F⁻ + C2F3⁺ ion-pair channel of gas-phase C2F4 under electron impact, parent molecule: tetrafluoroethylene by r2SCAN-D4//ωB97X-D3(BJ) (remark: not checked against measurements; a ground state's spin is unsure) => thermodynamic threshold energy at 0 K 11.72 eV